First-principles data

H_i in a-In-Si-O (In:Si = 5:1), mean over sites by HISS (remark: a learned potential made the glass; leaves out levels buried in the valence band, so may be too shallow) => occupied H single-particle level referenced to the conduction band edge, charge -1 -2.79 eV